PBEsol gives PdNbGe (I4/mmm, no. 139) (remark: without LO-TO splitting) an ω_max(Γ) of 267 cm⁻¹. HSE06 predicts that TiYN (P4/nmm, no. 129) (remark: without LO-TO splitting) has an ω_max(Γ) of 537 cm⁻¹. MACE-MPA-0 (machine-learned potential) gives Mg2BN2Br (C2/c, no. 15) (remark: without LO-TO splitting) an ω_max(Γ) of 1666 cm⁻¹. PET-MAD-S 1.6 (machine-learned potential) predicts that SrRa3S4 (Cmmm, no. 65) (remark: without LO-TO splitting) has an ω_max(Γ) of 250 cm⁻¹.